Within r²SCAN, La6ZnIn in I4/mmm, #139 is found to have an energy of formation of -0.26 eV/atom.
Within r²SCAN, Mn3Pt12Au in P4/mmm is found to have a calculated band gap of 0.00 eV.
LaAgPb in P63mc, #186 was studied in r²SCAN, where its colour CIELAB (L*) equals 79, its colour CIELAB (a*) equals 2, its colour CIELAB (b*) equals 0.00 and its colour CIELAB (C*) equals 2.
DyMoB4 in Pbam, #55 was studied in r²SCAN, where its elastic constant (C44) equals 214 GPa, its elastic constant (C55) equals 211 GPa and its elastic constant (C66) equals 217 GPa.